formula  case  functional  calculated band gap E$_g$ [eV]
Bi1 Sb1 Se1 Te2  free-standing 2D crystal, +2% equibiaxial in-plane strain  WC  0.53